1. trigonal Hf₂SSeTe₂ (#156): rVV10 lowest Γ-point phonon frequency excluding acoustic modes (imaginary reported as negative) 20.17 cm-1
2. monoclinic As₂Nb₃P₂Ta (#8), (001)-plane biaxial strain: -2.4%: MACE-MPA-0 (machine-learned potential) lowest Γ-point phonon frequency excluding acoustic modes (imaginary reported as negative) 111.6 cm-1
3. TiMo5 (Cmmm): hybrid DFT (HSE06) heat of formation -0.09 eV/atom
4. tetragonal Na₂O₄RbSb (#121): DFT (PBEsol) heat of formation -1.64 eV/atom
5. orthorhombic CuIrZr (#63), pressure: 10 GPa: DFT (r2SCAN) (remark: without LO-TO splitting) top zone-centre optical mode 252 cm-1
6. monoclinic BaO₃Pd (#12): MACE-MPA-0 (machine-learned potential) atomic volume 15.6 A^3/atom
7. Na2MnSnI6 (R3): HISS me* 0.63 mₑ
8. cubic Be₃HgTe₄ (#215), (110)-plane biaxial strain: -3%: DFT (PBEsol) (remark: doubtful) ⟨ε∞⟩ 9.616, zero-frequency electronic refractive index (directional average) 3.101
9. rhombohedral Al₂As₂In₃N₃ (#160): hybrid DFT (HSE06) heat of formation -0.11 eV/atom
10. cubic AgMg₂Y (#216): DFT (r2SCAN) atomic volume 22.2 A^3/atom
11. tetragonal Hf₂O₈SiZr (#121): DFT (PBEsol) lowest Γ-point phonon frequency excluding acoustic modes (imaginary reported as negative) 86.66 cm-1
12. LaGaSe2 (P21): DFT (PBEsol) theoretical lowest direct band-gap energy E_dir 0.660 eV
13. tetragonal Al₂CaRu (#123): DFT (PBEsol) lowest Γ-point phonon frequency excluding acoustic modes (imaginary reported as negative) 147.9 cm-1
14. tetragonal PdTa (#129), -0.8% [100] uniaxial strain: DFT (PBEsol) electronic density of states near the Fermi level (within about 0.2 eV) 0.548 states/eV per atom, average Fermi velocity 4.491 10⁵ m/s, energy difference ΔE with respect to the unstrained lattice 0.392 meV/atom, axial stress under uniaxial loading (tensile positive) -0.850 GPa
15. trigonal AuCoCuSn (#156): HSEsol Debye temperature ΘD from the average sound velocity 188.0 K
16. monoclinic Ca₂IO₅ (#5): SevenNet-0 (machine-learned potential) (remark: without LO-TO splitting) top zone-centre optical mode 630 cm-1
17. hexagonal HLaS (#194): LDA+U+SOC me* 0.40 mₑ
18. trigonal MoS₃Se₅W₃ (#156), ε_biax = +2% in the (0001) plane, all other strains zero: r2SCAN+D3(BJ) theoretical Eg 0.32 eV
19. InGaBAlP4 (Pm): GFN1-xTB (tight binding) (remark: without LO-TO splitting) top zone-centre optical mode 531 cm-1
20. trigonal CSi (#156): hybrid DFT (HSE06) theoretical Eg 2.63 eV [measured: CSi (2H, P63mc): band gap = 3.35 eV (indirect)]
21. monoclinic Al₃AsInSb₃ (#8): PET-OMat-S (machine-learned potential) G_Hill 27.03 GPa, E_Hill 68.57 GPa, largest normal-mode wavenumber at the simulation cell's Brillouin-zone center 323.4 cm-1, E_mix (ref. In₄AsSb₃ and Al₄AsSb₃, both I4̄2m) 5.647 meV/atom, Poisson's ratio (Hill) 0.269, empirically predicted hardness HV 4.081 GPa
22. monoclinic Br₂Cs₂I₄Th (#12): hybrid DFT (HSE06) theoretical Eg 4.11 eV
23. rhombohedral CaLuOP (#166): DFT (r2SCAN) static dielectric constant 18.8
24. tetragonal AgSTl (#129): r2SCAN+rVV10 theoretical lowest direct band-gap energy E_dir 1.042 eV
25. Fe4CoSn (P4/mmm): DFT-LDA electronic density of states near the Fermi level (within about 0.4 eV) 1.115 states/eV per atom, electron spin polarization in an energy window around EF -35.00 %, largest single-site spin moment (m_max) 2.572 μB
26. β1-AlCu₃, -0.75% [111] uniaxial strain: BLYP theoretical Eg 0.00 eV
27. rhombohedral Mg₄S₃Se₂Zn (#160): r2SCAN+SOC hole conductivity effective mass (directional harmonic mean) 0.476 mₑ
28. trigonal BiCd₄ (#164), lattice parameters set to In₄Bi values: BEEF-vdW electronic density of states near the Fermi level (within about 0.2 eV) 0.507 states/eV per atom
29. cubic Rh₇Sn (#225): HSE12s bulk modulus K 265 GPa
30. tetragonal AgPt₂Zn (#119): PET-OMat-S (machine-learned potential) (remark: without LO-TO splitting) top zone-centre optical mode 178 cm-1
31. pyrochlore Lu₂O₇Ti₂, (001)-plane biaxial strain: +0.5%: DFT (r2SCAN) atomic volume 11.4 A^3/atom
32. tetragonal LiSb₄Y₂ (#115): hybrid DFT (HSE06) heat of formation -0.82 eV/atom